[hybrid DFT (HSE06)] La6PtSe2S3 (space group No. 12): calculated band gap with spin-orbit coupling = 0.00 eV
[r²SCAN+rVV10] GaMo3Te3 (space group P63/m): calculated band gap with spin-orbit coupling = 0.00 eV
[DFT (r2SCAN)] Y2Ir12Si7 (space group No. 147): calculated band gap with spin-orbit coupling = 0.00 eV
[DFT (r2SCAN)] La3SnSi (space group No. 65): calculated band gap with spin-orbit coupling = 0.00 eV
[DFT (r2SCAN)] Zr2MnIr2CuAl2 (space group No. 115): calculated band gap with spin-orbit coupling = 0.00 eV
[DFT (r2SCAN)] K5TeO6 (space group No. 12): calculated band gap with spin-orbit coupling = 0.00 eV
[DFT (r2SCAN)] Y2PtGa2 (space group No. 12): calculated band gap with spin-orbit coupling = 0.00 eV
[DFT (r2SCAN)] ScHf2Ir3 (space group No. 123): calculated band gap with spin-orbit coupling = 0.00 eV
[hybrid DFT (HSE06)] SrIn2Sn (space group No. 11): calculated band gap with spin-orbit coupling = 0.00 eV
[DFT (r2SCAN)] HfTiRu (space group No. 74): calculated band gap with spin-orbit coupling = 0.00 eV
[DFT (r2SCAN)] BaIr4Si4 (space group I4/m): calculated band gap with spin-orbit coupling = 0.00 eV
[DFT (r2SCAN)] CrPd12Te3 (space group No. 123): calculated band gap with spin-orbit coupling = 0.00 eV
[DFT (r2SCAN)] TaRuRhAl (space group F-43m): calculated band gap with spin-orbit coupling = 0.00 eV
[DFT (r2SCAN)] Mn6NiPt (space group No. 123): calculated band gap with spin-orbit coupling = 0.00 eV
[DFT (r2SCAN)] HfZr2Au (space group P4/mmm): calculated band gap with spin-orbit coupling = 0.00 eV
[DFT (r2SCAN)] Pd8AuBi2 (space group No. 44): calculated band gap with spin-orbit coupling = 0.00 eV
[DFT (r2SCAN)] Nb6WGa (space group Pm-3): calculated band gap with spin-orbit coupling = 0.00 eV
[DFT (r2SCAN)] Sr3PaO6 (space group No. 148): calculated band gap with spin-orbit coupling = 0.07 eV
[r²SCAN+rVV10] SrMgSb2 (space group No. 139): calculated band gap with spin-orbit coupling = 0.00 eV
[DFT (r2SCAN)] La2IrZnIn (space group No. 11): calculated band gap with spin-orbit coupling = 0.00 eV
[hybrid DFT (HSE06)] Ca2BiPdO6 (space group P21/c): calculated band gap with spin-orbit coupling = 0.00 eV
[DFT (r2SCAN)] Sc11Ir4 (space group No. 225): calculated band gap with spin-orbit coupling = 0.00 eV
[DFT (r2SCAN)] Ti2Ni5Ir (space group No. 55): calculated band gap with spin-orbit coupling = 0.00 eV
[DFT (r2SCAN)] Au2Sb3 (space group R-3m): calculated band gap with spin-orbit coupling = 0.00 eV